Simulation summary

CdIn₂GeN₄ (space group Pmn2₁), V_{N}⁰ | DFT-r2SCAN | total magnetic moment change ΔM upon vacancy formation: 0.00 μ_B